According to DFT (r2SCAN), an As(O) center (next to 2 Mo and 1 Zn) in Zn2Mo3O8 in P63mc, no. 186 (1 of 16 replaced) (remark: doubtful: the reference from which the result counts may be unsound) has a volumetric strain based on volume per atom of 0.754 %.
At the DFT (r2SCAN) level, an O(N) center (next to 3 Hf and 3 Zr) in Hf2Zr2VN5 in R-3m, no. 166 (1 of 20 replaced) (remark: doubtful) shows a volumetric strain based on volume per atom of 1.727 %.
According to DFT (r2SCAN), a Ta(Ga) center in CsCl-type CoGa (1 of 16 replaced) (remark: doubtful: the cells may be in different spin or electronic states, so their differences needn't come from the stated change) has a volumetric strain based on volume per atom of 2.580 %.
According to DFT-PBEsol, Pb substituting for Cu in Ag3CuCl4 in I-42m (1 in 4) (remark: doubtful) has a volumetric strain based on volume per atom of -0.305 %.